{"formula": "Y6AlGaSe4", "sg": "C2/m", "case": "(001) in-plane biaxial strain of +1%", "xc": "GGA-PBEsol", "min. optical phonon freq. at Γ (imag. as negative) [cm-1]": 80.19}
{"formula": "Y3CuSnS7", "sg": "P63", "xc": "PET-MAD-S 1.6 (machine-learned potential)", "min. optical phonon freq. at Γ (imag. as negative) [cm-1]": 42.71}
{"formula": "BTe", "sg": "P-3m1", "xc": "SevenNet-0+D3(BJ) (machine-learned potential)", "remark": "doubtful: it relaxed to a cell whose proportions differ from the given one's by over 8%", "min. optical phonon freq. at Γ (imag. as negative) [cm-1]": 69.38}
{"formula": "scheelite-type YVO4", "case": "(100) in-plane biaxial strain of -1%", "xc": "GGA-PBEsol", "min. optical phonon freq. at Γ (imag. as negative) [cm-1]": 149.7, "average high-frequency dielectric constant": 5.108, "zero-frequency electronic refractive index (directional average)": 2.260, "measured": "unstrained YVO4 (I41/amd): refractive index = 1.97 (at 800 nm)"}
{"formula": "Ti4InAlC2", "sg": "P-6m2", "xc": "GGA-PBEsol", "min. optical phonon freq. at Γ (imag. as negative) [cm-1]": 82.53, "phonon contribution to the basal-plane electrical resistivity at 300 K [micro-ohm cm]": 8.480, "c-axis electron-phonon resistivity at 300 K [micro-ohm cm]": 47.30, "electron-phonon coupling strength λ": 0.137, "electron MFP at 300 K [nm]": 17.26}
{"formula": "gahnite (ZnAl2O4)", "case": "[111] axis strained uniaxially by -0.75%", "xc": "r2SCAN+D3(BJ)", "min. optical phonon freq. at Γ (imag. as negative) [cm-1]": 195.5, "average high-frequency dielectric constant": 3.211, "zero-frequency electronic refractive index (directional average)": 1.792, "birefringence Δn (ne − no)": -0.005, "measured": "unstrained ZnAl2O4 (gahnite, Fd-3m): refractive index = 1.82 (at 589 nm, natural mineral)"}
{"formula": "RbAg3Te2", "sg": "P-3m1", "xc": "MACE-MPA-0 (machine-learned potential)", "remark": "doubtful: it relaxed to a cell whose proportions differ from the given one's by over 8%", "min. optical phonon freq. at Γ (imag. as negative) [cm-1]": 27.20}
{"formula": "A15 V3Sn", "case": "(001) in-plane biaxial strain of +1%", "xc": "r²SCAN", "min. optical phonon freq. at Γ (imag. as negative) [cm-1]": 89.09}
{"formula": "W3MoS3Se5", "sg": "P3m1", "case": "(0001) in-plane biaxial strain of +2%, no out-of-plane cell relaxation", "xc": "PET-OMAD-S+D3(BJ) (machine-learned potential)", "min. optical phonon freq. at Γ (imag. as negative) [cm-1]": 19.97}
{"formula": "ZnMoN2", "sg": "P63mc", "case": "+3% biaxial strain in the (10-10) plane", "xc": "GGA-PBEsol", "min. optical phonon freq. at Γ (imag. as negative) [cm-1]": 54.53}
{"formula": "Au5Cu4", "sg": "I4/mmm", "xc": "EAM (force field)", "remark": "doubtful: it relaxed to a cell whose proportions differ from the given one's by over 8%", "min. optical phonon freq. at Γ (imag. as negative) [cm-1]": 70.42}
{"formula": "NaYIn2Br6", "sg": "R3", "case": "shear strain of +1.8% between the [0001] and [11-20] directions", "xc": "r²SCAN", "min. optical phonon freq. at Γ (imag. as negative) [cm-1]": 27.91, "average high-frequency dielectric constant": 3.708, "zero-frequency electronic refractive index (directional average)": 1.926}
{"formula": "EuSb2O4I", "sg": "P4/mmm", "xc": "MACE-MPA-0 (machine-learned potential)", "min. optical phonon freq. at Γ (imag. as negative) [cm-1]": 49.16}
{"formula": "Be3ZnSeTe3", "sg": "R3m", "xc": "r²SCAN", "min. optical phonon freq. at Γ (imag. as negative) [cm-1]": 45.05, "average high-frequency dielectric constant": 6.824, "zero-frequency electronic refractive index (directional average)": 2.612, "birefringence Δn (ne − no)": 0.005}
{"formula": "Au2CdPbS2Se2", "sg": "Fmm2", "case": "in the Ag2CdPbS2Se2 lattice", "xc": "r²SCAN", "min. optical phonon freq. at Γ (imag. as negative) [cm-1]": -25.94}
{"formula": "YGaH6", "sg": "R-3m", "case": "(0001) in-plane biaxial strain of +1%", "xc": "HISS", "min. optical phonon freq. at Γ (imag. as negative) [cm-1]": -673.3}
{"formula": "Ge3Si2C", "sg": "P3m1", "case": "(10-10) in-plane biaxial strain of +1%", "xc": "GGA-PBEsol", "min. optical phonon freq. at Γ (imag. as negative) [cm-1]": 70.51}
{"formula": "Ca3MoO6", "sg": "R-3", "xc": "HSE", "min. optical phonon freq. at Γ (imag. as negative) [cm-1]": 111.8}
{"formula": "LiAuH2", "sg": "R-3m", "case": "[11-20] axis strained uniaxially by -3%", "xc": "GGA-PBEsol", "min. optical phonon freq. at Γ (imag. as negative) [cm-1]": 234.9}
{"formula": "ordered W0.75Mo0.25Se2", "sg": "P-6m2", "case": "in the W3MoS8 lattice", "xc": "rVV10", "min. optical phonon freq. at Γ (imag. as negative) [cm-1]": 26.20}
{"formula": "wurtzite BP", "case": "[11-20] axis strained uniaxially by -0.8%", "xc": "PET-OMat-S (machine-learned potential)", "min. optical phonon freq. at Γ (imag. as negative) [cm-1]": 211.7}
{"formula": "Ir4NiSi2", "sg": "R-3m", "case": "+1.5% biaxial strain in the (0001) plane", "xc": "GGA-PBEsol", "min. optical phonon freq. at Γ (imag. as negative) [cm-1]": 108.1}
{"formula": "LaAlWO6", "sg": "P312", "xc": "GGA-PBEsol", "min. optical phonon freq. at Γ (imag. as negative) [cm-1]": 101.7, "average high-frequency dielectric constant": 4.523, "zero-frequency electronic refractive index (directional average)": 2.127, "birefringence Δn (ne − no)": -0.044}
{"formula": "Sr2ThLi2Se5", "sg": "C2/m", "xc": "GGA-PBEsol", "min. optical phonon freq. at Γ (imag. as negative) [cm-1]": 56.97, "average high-frequency dielectric constant": 6.307, "zero-frequency electronic refractive index (directional average)": 2.511}